First-principles data

1. sigma-5 (210)[001] symmetric tilt grain boundary in fcc Rh with Sn impurity, solute replacing Rh at 1.8 Å from the GB plane, coverage of 1 atom per 0.81 nm²: r2SCAN (remark: this method missed its lab check) segregation energy from a substitutional site in bulk Rh (negative if bound) -0.44 eV
2. Cl at the coincidence interface of Rh(111) with β-Si3N4(0001), substituting on the most open Rh site, one solute atom per 1.56 nm², matched at 25:3 surface cells, rotated by 30°, Si3N4 strained by 2% and 2%: r2SCAN (remark: not checked against measurements; an idealized interface, with no sites tried inside the Si3N4) segregation energy from a substitutional site in bulk Rh (negative if bound) -2.11 eV